Compound & Symmetry & Case & Theory & Remark & Result \\
\hline
polar Pca2₁ ZrO2 with cation-site fractions of 6.25% Sr and 6.25% W & - & zero pressure, one Zr28Sr2W2O64 SQS & HSE06 & not checked against measurements; uncertain, as one strain is very soft & Hill bulk modulus 159 GPa; Hill shear modulus 83 GPa \\
Sc-doped polar orthorhombic HfO2 (Pca2₁) with Sc on 6.25% of cation sites and charge-compensating vacancies on 1.56% of O sites & - & (111) film, equibiaxial strain +2%, one SQS realization, cell contents Hf30Sc2O63 & r2SCAN+rVV10 & - & mean polar displacement of the anions from their fluorite sites 0.250 Å \\
a-In-Zn-O (cation ratio In:Zn = 1:2) & - & Zn atom (neighbours O at 1.96, 1.97, 2.02 and 2.37 Å; H at 1.64 Å; nearest metal In at 2.97 Å; 1.64 Å from the defect) at interstitial H (charge -1; as H on metal; nearest metals Zn at 1.6 Å, In at 1.8 Å, Zn at 2.3 Å, Zn at 3.3 Å and In at 3.4 Å) & r²SCAN & not checked against measurements; a learned potential made the glass; usually not the lowest form at this charge; without the cell's charged background, about 0.2 eV higher per unit of positive charge; with the core hole its sign may differ & initial-state Zn 1s binding-energy shift (relative to its element's mean in the defect-free film) 0.22 eV; initial-state Zn 1s binding-energy shift (relative to the same atom without the defect) 0.04 eV \\
Al2Au & Fm-3m, no. 225 & vacancy-mediated potassium diffusion, occupying the Al lattice site, associated with a missing Al atom & PBEsol on r2SCAN geometries & not checked against measurements; may not be converged with the cell's size & solute-vacancy binding energy (positive if they attract) 1.34 eV \\
In-Ga-Zn oxide (amorphous, 2:3:1 metal atomic ratio) & - & In atom (bonded to 5 O; to 6 O without the defect; 2.33 Å from the defect) at an O vacancy (charge 0; the missing O was bonded to 1 In and 2 Ga; nearest metals Ga at 1.6 Å, Ga at 1.6 Å, In at 2.3 Å, Ga at 3.5 Å and Ga at 3.8 Å) & LAK on r2SCAN geometries & such values missed their lab check, which had only other elements; a learned potential made the glass; the sign means little, as η is near 1 & quadrupole coupling C_Q of ¹¹⁵In 144 MHz \\
substitutionally Ti-doped Zn2SnO4 (P4122) (6.25% of Zn sites, 1.5×10²¹ cm⁻³) & - & dopants: neutral and periodic, site neighbors: 6 O, lattice: undoped r2SCAN, site symmetry: 2, SOC: off & r²SCAN & the same calculation in HSE06 missed its lab check & optical effective mass along c (undoped host with as many electrons in rigid bands) 0.465 m_e; optical effective mass perpendicular to c (undoped host with as many electrons in rigid bands) 0.474 m_e \\
surface dissociation step Al(CH3)ClF* + * → Al(CH3)F* + Cl* on Al/Ru-terminated RuAl(110) & - & - & r2SCAN+rVV10//rev-vdW-DF2 & this method puts whole depositions too far uphill; the slab's lower magnetic state isn't used & reaction energy (each species adsorbed separately) -0.07 eV \\
AsGa & - & vacancy–arsenic defect pair (v_Ga–As_Ga), charge -2, spin 1/2, about Cs symmetry, nucleus: As with 2 Ga at 2.47 Å and 1 As at 2.50 Å, 4.36 Å from the atom with the most spin & HSE06 & the isotropic part lacks core polarization; in a test radical the isotropic part was over 25% off the all-electron value & isotropic ⁷⁵As hyperfine coupling a -44.6 MHz; axial ⁷⁵As hyperfine coupling b (A∥ = a + 2b) 43.3 MHz \\
the gas-phase oxidative addition Mo(CH2CHCHCH2)2 + Si2H6 → Mo(CH2CHCHCH2)2(SiH3)2 & - & - & ωB97M-V//ωB97X-D3(BJ) & this method missed its lab check on activation energies & activation enthalpy at 298 K (from separated reactants, triplet path) 24.4 kJ/mol \\
C on O's site with added F near the interface of amorphous HfO2 on amorphous InGaZnO4 & - & 6.1 Å into the amorphous InGaZnO4 from interface 1 & HSE06 & one site in one model; includes a wider rearrangement of the stack; an unsure charge correction; not checked against measurements & binding energy (positive if bound) relative to a free F atom (charge +4 before and after) 1.25 eV; binding energy (positive if bound) relative to a free F atom (Fermi level at the VBM of amorphous InGaZnO4) 1.68 eV; binding energy (positive if bound) relative to a free F atom (Fermi level at mid-gap of amorphous InGaZnO4) 3.00 eV; binding energy (positive if bound) relative to a free F atom (Fermi level at the CBM of amorphous InGaZnO4) 4.31 eV \\
the reaction CH2CCHCCH* → CH2CCHC* + CH* on Sc/Si-terminated ScSi(010) (axes c < a < b) & - & - & r2SCAN+rVV10//rev-vdW-DF2 & not checked against measurements & reaction energy (each species adsorbed separately) 0.38 eV \\
gaseous GaMe2(OiPr) & - & name: isopropoxodimethylgallium & binary-encounter-Bethe (BEB) theory on G0W0 levels//ωB97X-D3(BJ) & this method missed its lab check & peak total electron-impact ionization cross section 20.2 Å² \\
Ni3Si & Pm-3m, no. 221 & vacancy-mediated cobalt diffusion, occupying the Ni lattice site, associated with a missing Ni atom & r²SCAN & - & Bader charge of Co (at the transition state) 0.03 e; magnetic moment of Co (at the transition state) 1.31 μB; relaxation volume (at the transition state) -0.8 Å³; shortest Co-Ni distance (at the transition state) 2.39 Å; shortest Co-Si distance (at the transition state) 2.45 Å \\
the gas-phase dissociative ionization e⁻ + Y(NMe2)2(OH) → Y(NMe2)2 + OH⁺ + 2 e⁻ & - & - & PBE0-D3(BJ)//ωB97X-D3(BJ) & not checked against measurements & thermochemical threshold energy at 0 K 18.13 eV \\
bixbyite In2O3 & Ia-3 & C on O's site, charge +3, spin 1/2, about C1 symmetry, nucleus: In with 5 O at 2.09 to 2.18 Å, 4.19 Å from the atom with the most spin & HSE06 & this charge is never the stable one; the isotropic part lacks core polarization & isotropic ¹¹⁵In hyperfine coupling a 56.4 MHz; axial ¹¹⁵In hyperfine coupling b (A∥ = a + 2b) 2.03 MHz \\
a-In-Ga-O (cation ratio In:Ga = 1:2) & - & In atom (bonded to 6 O; 3.26 Å from the defect) at interstitial H (charge +1; as a hydroxyl; nearest metals Ga at 2.4 Å, Ga at 2.5 Å, In at 2.6 Å, Ga at 2.9 Å and In at 3.3 Å) & r²SCAN & not checked against measurements; a learned potential made the glass; includes a lasting rearrangement of the glass; without the cell's charged background, about 0.2 eV higher per unit of positive charge; with the core hole its sign may differ & initial-state In 1s binding-energy shift (relative to its element's mean in the defect-free film) -0.22 eV; initial-state In 1s binding-energy shift (relative to the same atom without the defect) 0.01 eV \\
HfO2 & Pca2_1, no. 29 & fluorine–aluminum defect pair (F_O–Al_Hf), charge +1, spin 1/2, on the O site with 3 Hf at a mean 2.10 Å, about C1 symmetry, nucleus: O with 1 Al at 1.89 Å and 2 Hf at 2.30 to 2.55 Å, with the most spin & HSE06 & a lower, rearranged state exists; the electron may be partly the host's own & principal ¹⁷O hyperfine value (smallest in size) 52.8 MHz; principal ¹⁷O hyperfine value (middle in size) 53.4 MHz; principal ¹⁷O hyperfine value (largest in size) -264 MHz; core-polarization part of the isotropic ¹⁷O hyperfine coupling 90.8 MHz \\
α-cristobalite SiO2(101) with 4.9 single silanols per nm² & - & N atom (in C8H24N4O3Ta; bonded to 2 C and Ta; accepting an H bond from O; N-C 1.43 to 1.47 Å, N-Ta 2.17 Å; one of 3 alike) of the adsorbed product of the step O-Ta(NMe2)4* + O3 → O-Ta(NMe2)3(NMeCH2-OOOH)* (earlier: Ta(NMe2)5 binds at O-H and loses NMe2 as HNMe2), coverage 0.61 per nm² & HSE06 ΔSCF on r2SCAN+rVV10 geometries & its lab check passed, but had no case like this; the product may have lower forms & core-level N 1s binding energy (from the vacuum level of the adsorbate-free surface, calibrated to one measured line) 403.49 eV \\
HfO4Zr & Pc, no. 7 & iron dopant on a hafnium site (Fe_Hf), polar orthorhombic phase, Hf and Zr in alternate (001) planes, charge +1, spin 5/2, about C1 symmetry, nucleus: O with 1 Fe at 1.86 Å and 2 Zr at 2.10 to 2.25 Å, 1.86 Å from the atom with the most spin & HSE06 & a lower, rearranged state exists & net p spin on the atom (in its PAW sphere) 0.024 electrons \\
InAs(110) (clean surface) & - & surface As atom (bonded to H and 3 In; 0.4 Å below the adsorbate-free surface's top heavy atom) beside the adsorbed product of the step H2S → SH* + H* (H2S dissociates at a bond to H), surface concentration Γ = 0.64 nm⁻² & PBEsol ΔSCF on r2SCAN+rVV10 geometries & its lab check passed, but had no case like this; the product may have lower forms & core-level As 3d5/2 binding-energy shift (relative to the substrate's own line) 0.53 eV \\
zinc-blende SZn & - & hydrogen–vacancy defect pair (H_i–v_Zn), charge -1, C3v symmetry, local vibrational mode: the highest of 3, mainly a stretch of S-H & HSE06 at r2SCAN's lattice & - & harmonic wavenumber (64-site cell, one k-point) 2545 cm-1 \\
Ru & P6_3/mmc, no. 194 & random distribution of I on the Ru sublattice, 6.2 defects per 100 lattice sites & r2SCAN on PBEsol geometries & - & density of states at the Fermi level 0.83 states/(eV atom) \\
silver interstitial in amorphous LaAlO3 & - & charge state q = 0, lowest-energy site per supercell, averaged over supercells & r²SCAN & this method missed its lab check; a learned potential made the glass & distance from Ag to its nearest atom 2.30 Å \\
alpha-Al2O3 & R-3c, no. 167 & zinc–carbon defect pair (Zn_Al–C_O), C1 geometry, q = +2 & r²SCAN & - & mean distance from C to 2 O neighbours (for the defect's C) 1.434 Å; net spin moment 1 μB \\
gaseous Co(EtCp) & - & name: (ethylcyclopentadienyl)cobalt & binary-encounter-Bethe (BEB) theory on Hartree-Fock orbitals with an ωB97M-V threshold & not checked against measurements & peak total electron-impact ionization cross section 20.1 Å² \\
4H-SiC & P63mc & Ru on Si's site, 4H polytype, hexagonal (h) Si site, neutral & PBEsol (partly with r2SCAN force constants) + T-matrix & not checked against measurements; from a small supercell, whose images affect the defect strongly & lowest resonant phonon-scattering frequency (sharp or broad, from the scattering phase shifts) 4.1 THz \\
a Ge dangling bond (backed by three Ge) with added H near the interface of SiO2 on Ge(001) & - & 1.0 Å into the Ge from interface 2 & r²SCAN & one site in one model; a lower structure may be missing; not checked against measurements & binding energy (positive if bound) relative to a free H atom (charge 0 before and after) 3.11 eV; binding energy (positive if bound) relative to a free H atom (Fermi level at the VBM of Ge) 2.85 eV; binding energy (positive if bound) relative to a free H atom (Fermi level at mid-gap of Ge) 2.72 eV; binding energy (positive if bound) relative to a free H atom (Fermi level at the CBM of Ge) 2.58 eV \\
clean h-La2O3(0001) surface & - & surface O atom (bonded to H and 3 La; donating an H bond to O; 0.4 Å above the adsorbate-free surface's top heavy atom) beside reacted HCOOH (split into CHO2 (on La) and H (on O)), surface concentration Γ = 0.83 nm⁻² & PBEsol ΔSCF on r2SCAN+rVV10 geometries & its lab check passed, but had no case like this; the substrate's O line converged slowly; other products may be lower; a little less sure, as it converged slowly & core-level O 1s binding-energy shift (relative to the substrate's own line) 2.40 eV \\
Si2N2O & Cmc21 & Bi on Si's site, charge -2, spin 1/2, about C1 symmetry, nucleus: Bi with 1 O at 2.08 Å and 1 N at 2.24 Å, part of the defect and with the most spin & PBEsol on HSE06 geometries & this charge is never the stable one; the isotropic part lacks core polarization & isotropic ²⁰⁹Bi hyperfine coupling a -1099 MHz; axial ²⁰⁹Bi hyperfine coupling b (A∥ = a + 2b) 726 MHz \\
SiF3 on Ir(100) & - & - & RPBE//rev-vdW-DF2 & the same calculation in rev-vdW-DF2 missed its lab check & formation energy (against HF(g), SiH4(g) and H2(g)) -4.32 eV \\
reaction of RhCl(PF3)2 with SiHCl3 to form Rh(SiCl3)(PF3)2 and HCl in the gas phase & - & - & PBE0-D3(BJ)//ωB97X-D3(BJ) & not checked against measurements & transition-state enthalpy at 298 K (relative to the separated reactants, singlet path, step 2 of 2) -20.0 kJ/mol \\
AlMo3 & Pm-3n, no. 223 & vacancy-mediated titanium diffusion, occupying the Mo lattice site, associated with a missing Mo atom & PBEsol on r2SCAN geometries & not checked against measurements; an upper bound; activation energies built on it missed their lab check & migration barrier (in all three dimensions) 3.51 eV; top of the highest hop in which the guest moves (above the lowest guest-vacancy pair) 2.92 eV \\